We ran r²SCAN on TlVO3 (space group Pbcm) and found that its wavenumber of the most intense infrared band is 680 cm⁻¹, its highest infrared intensity among the vibrational modes is 1578 km/mol, its combined IR intensity of all vibrational modes is 4111 km/mol and its maximum polar-mode LO frequency ωLO is 982 cm⁻¹.
We ran r²SCAN on YCu2ScO2Se2 (space group P4mm, #99) and found that its wavenumber of the most intense infrared band is 366 cm⁻¹, its highest infrared intensity among the vibrational modes is 3386 km/mol, its combined IR intensity of all vibrational modes is 6327 km/mol and its maximum polar-mode LO frequency ωLO is 594 cm⁻¹.